First-principles data

AlPS3, two-dimensional crystal | PBEsol | ΔHf: -0.48 eV/atom
CaZrCo4Si4(010) (space group C2/m), 7.6-Å-thick slab | PW91 (remark: doubtful: it includes the strain energy of another functional's geometry) | γ_surf: 2.19 J m⁻²
Li2PtSb(110) (space group F-43m), 4.5-Å-thick slab | PBE | WF: 3.67 eV
Ga5BP6 (space group P3m1), phosphorus-site silicon (site 3 of 6), on 1 of 18 sublattice sites | MS2 (remark: doubtful: it includes the strain energy of another functional's geometry) | ΔE_sub: 1.99 eV